Computed values

Crystal	Symmetry	Functional	Remark	Enthalpy of formation [eV per atom]	experiment
CIn2Te	R3m	PBE+D3(BJ)	doubtful: it includes the strain energy of another functional's geometry	0.51	-
yttrium scandium nitride (Y3Sc5N8)	Cmm2	DFT-PBEsol	doubtful: it includes the strain energy of another functional's geometry	-1.96	-
CHf3N4Ti2	R3m	DFT-PBEsol	doubtful: it includes the strain energy of another functional's geometry	-1.95	-
caesium dihydrogen arsenate	P2_1/m	MACE-MPA-0 (machine-learned potential)	-	-1.53	-
magnesium metasilicate	C2/m	revPBE	doubtful: it includes the strain energy of another functional's geometry	-2.47	MgSiO3 (I): formation enthalpy = -3.2107 eV/atom (298.15 K, HF solution calorimetry)
tungsten tin selenide (WSnSe4)	Imma	PET-OMAD-S (machine-learned potential)	-	-0.30	-
tin lead oxide (SnPb5O8)	P4_22_12	optB86b-vdW	doubtful: it includes the strain energy of another functional's geometry	-1.40	-
ordered Na1.5Li1.5Sb	P3m1	PBE+D3	doubtful: it includes the strain energy of another functional's geometry	-0.49	-
ordered Ta0.25Nb0.75N	Imm2	DFT-PBEsol	-	-1.37	-
GaSbSn2Te5	P3m1	PET-OMat-S (machine-learned potential)	doubtful: it includes the strain energy of another functional's geometry	-0.21	-
vanadium tin sulfide (VSn3S8)	P-3m1	DFT (LDA)	doubtful: it includes the strain energy of another functional's geometry	-0.56	-
Ge2HfO8Zr	I-4	DFT (LDA)	doubtful: it includes the strain energy of another functional's geometry	-2.95	-
In2AlGaO6	R3	DFT-r2SCAN	doubtful: it includes the strain energy of another functional's geometry	-2.18	-
MoGeSi	P21/m	DFT-PBEsol	doubtful: it includes the strain energy of another functional's geometry	-0.39	-
ordered GaP0.5As0.5	P3m1	DFT-r2SCAN	doubtful: it includes the strain energy of another functional's geometry	-0.46	-
sodium tantalum niobium oxide (Na2TaNbO6)	R-3	PW91	doubtful: it includes the strain energy of another functional's geometry	-2.61	-
GeNiPd3Si3	Pm	DFT (LDA)	doubtful: it includes the strain energy of another functional's geometry	-0.56	-
cadmium hafnium zirconium oxide (Cd2HfZrO6)	R3	MACE-MPA-0 (machine-learned potential)	-	-2.62	-
3R-silver aluminium oxide	-	DFT-PBEsol	-	-2.06	-
calcium lead sulfide (CaPbS2)	R-3m	rSCAN	doubtful: it includes the strain energy of another functional's geometry	-1.54	-
PdAl2 intermetallic	Fm-3m	DFT-PBEsol	doubtful: it includes the strain energy of another functional's geometry	-0.60	-
indium gallium aluminum arsenide (In2GaAl2As5)	R3m	PET-OMAD-S (machine-learned potential)	-	-0.29	-
ordered SiSe1.5S0.5	P1	DFT (LDA)	doubtful: it includes the strain energy of another functional's geometry	-0.45	-
Ge4Si2Ta3	C2	optB88-vdW	doubtful: it includes the strain energy of another functional's geometry	-0.13	-